Computed values

Crystal, Case, Theory, Remark, Result
reaction Ir(EtCp)(cod)* → Ir(cyclo[C(CHCH3)CHCHCHCH])(cod)* + H* on Ir(111), "cod: 1,5-cyclooctadiene", rev-vdW-DF2, -, C-H distance in the transition state (breaking bond) 1.53 Å; magnitude of the transition state's imaginary frequency (rigid slab) 829 cm-1; net Bader charge on the adsorbate in the transition state 0.33 e; zero-point correction to the forward barrier -0.23 eV
CH₂C(ads) → CHC(ads) + H(ads) on the Co(0001) surface, -, rev-vdW-DF2, -, C-H distance in the transition state (breaking bond) 1.37 Å; magnitude of the transition state's imaginary frequency (rigid slab) 539 cm-1; net Bader charge on the adsorbate in the transition state -0.80 e; zero-point correction to the forward barrier -0.16 eV
the reaction cyclo[C(C(C)(CH2))CHCHC(CH2)CHCH]* + O* → cyclo[C(C(C)(CH))CHCHC(CH2)CHCH]* + OH* on Ru(0001), -, rev-vdW-DF2, -, C-H distance in the transition state (breaking bond) 1.44 Å; H-O distance in the transition state (forming bond) 1.26 Å; magnitude of the transition state's imaginary frequency (rigid slab) 1607 cm-1; net Bader charge on the adsorbate in the transition state -1.74 e; zero-point correction to the forward barrier -0.16 eV
reaction Mo(Cp)* → Mo(cyclo[CCHCHCHCH])* + H* on Mo/N-terminated β-Mo2N(001), -, rev-vdW-DF2, -, C-H distance in the transition state (breaking bond) 1.60 Å; magnitude of the transition state's imaginary frequency (rigid slab) 1024 cm-1; net Bader charge on the adsorbate in the transition state -0.31 e; zero-point correction to the forward barrier -0.18 eV
reaction Mo(N(CH3)2)* → Mo(CH3NCH2)* + H* on Mo(110), -, rev-vdW-DF2, -, C-H distance in the transition state (breaking bond) 1.50 Å; magnitude of the transition state's imaginary frequency (rigid slab) 961 cm-1; net Bader charge on the adsorbate in the transition state -0.56 e; zero-point correction to the forward barrier -0.17 eV
reaction Rh(acac)3* → Rh(CH3C(O)CHC(CH2)O)(acac)2* + H* on Si-terminated MnP-type RhSi(011) (axes b < a < c), acac: acetylacetonate, rev-vdW-DF2, "the barrier may be too low, as DFT didn't follow the whole path", C-H distance in the transition state (breaking bond) 1.78 Å; magnitude of the transition state's imaginary frequency (rigid slab) 243 cm-1; net Bader charge on the adsorbate in the transition state -1.41 e; zero-point correction to the forward barrier -0.16 eV
the reaction CHNH2* → CNH2* + H* on Si-terminated hexagonal MoSi2(10-11), -, rev-vdW-DF2, -, C-H distance in the transition state (breaking bond) 1.57 Å; magnitude of the transition state's imaginary frequency (rigid slab) 624 cm-1; net Bader charge on the adsorbate in the transition state -0.77 e; zero-point correction to the forward barrier -0.18 eV
surface decomposition of CH₃CHCH₂* to CH₃CCH₂* + H* on the Al termination of θ-CuAl₂(001), -, rev-vdW-DF2, -, C-H distance in the transition state (breaking bond) 1.87 Å; magnitude of the transition state's imaginary frequency (rigid slab) 154 cm-1; net Bader charge on the adsorbate in the transition state -1.61 e; zero-point correction to the forward barrier -0.16 eV
the reaction cyclo[CH2CH2CHCHCH]* → CpH* + H* on Co/Si-terminated CoSi2(110), -, rev-vdW-DF2, "the barrier may be too low, as DFT didn't follow the whole path", C-H distance in the transition state (breaking bond) 1.58 Å; magnitude of the transition state's imaginary frequency (rigid slab) 672 cm-1; net Bader charge on the adsorbate in the transition state -1.28 e; zero-point correction to the forward barrier -0.16 eV
W(CH₃)₂(ads) → W(CH₂)(CH₃)(ads) + H(ads) on the W(110) surface, -, rev-vdW-DF2, -, C-H distance in the transition state (breaking bond) 1.62 Å; magnitude of the transition state's imaginary frequency (rigid slab) 895 cm-1; net Bader charge on the adsorbate in the transition state -0.71 e; zero-point correction to the forward barrier -0.13 eV
the reaction cyclo[C(CHCH3)CHCHCHCH]* → cyclo[C(CHCH2)CHCHCHCH]* + H* on Si-terminated IrSi(011) (axes b < a < c), -, rev-vdW-DF2, -, C-H distance in the transition state (breaking bond) 1.41 Å; magnitude of the transition state's imaginary frequency (rigid slab) 726 cm-1; net Bader charge on the adsorbate in the transition state -1.00 e; zero-point correction to the forward barrier -0.20 eV
"cleavage of hydrogen from surface-bound CH₃CC, with CH₂CC and H both staying adsorbed, on NbSi₂(10-12) terminated by silicon", -, rev-vdW-DF2, -, C-H distance in the transition state (breaking bond) 1.68 Å; magnitude of the transition state's imaginary frequency (rigid slab) 917 cm-1; net Bader charge on the adsorbate in the transition state -2.66 e; zero-point correction to the forward barrier -0.18 eV
decomposition of chemisorbed or physisorbed C₂H₂ to surface-bound CHC and H on Co/Si-terminated CoSi(100), -, rev-vdW-DF2, -, C-H distance in the transition state (breaking bond) 1.78 Å; magnitude of the transition state's imaginary frequency (rigid slab) 605 cm-1; net Bader charge on the adsorbate in the transition state -1.59 e; zero-point correction to the forward barrier -0.15 eV
CH₃NCH(ads) → CH₃NC(ads) + H(ads) on Al-terminated γ-TiAl(110), -, rev-vdW-DF2, -, C-H distance in the transition state (breaking bond) 1.59 Å; magnitude of the transition state's imaginary frequency (rigid slab) 811 cm-1; net Bader charge on the adsorbate in the transition state -2.28 e; zero-point correction to the forward barrier -0.12 eV
the reaction cyclo[C(CHCH3)CHCHCHCH]* → cyclo[C(CHCH2)CHCHCHCH]* + H* on Rh(111), -, rev-vdW-DF2, -, C-H distance in the transition state (breaking bond) 1.34 Å; magnitude of the transition state's imaginary frequency (rigid slab) 409 cm-1; net Bader charge on the adsorbate in the transition state -0.16 e; zero-point correction to the forward barrier -0.13 eV
the reaction (CH3)2NNH2* → CH3N(CH2)NH2* + H* on Cu(111), -, rev-vdW-DF2, -, C-H distance in the transition state (breaking bond) 1.92 Å; magnitude of the transition state's imaginary frequency (rigid slab) 531 cm-1; net Bader charge on the adsorbate in the transition state 0.07 e; zero-point correction to the forward barrier -0.20 eV